## hydrogenated amorphous silicon carbon nitride (SiCN:H) with 39 at.% H (model composition Si36N22C28H54), reaction Si-N + H2 → Si-H + H-N of one molecule with one Si-N bond, at one 1.77 Å bond picked for a low product, with the attacked Si bonded to 1 H, 1 N and 2 C, and the leaving N to 1 H and 2 Si at angles of 114° and 121° to the bond
rev-vdW-DF2 on r²SCAN+rVV10 geometries results
remark: not checked against measurements; the glass is a bond-switching model
E(pre-reaction complex) − E(empty glass) − E(free molecule): -0.12 eV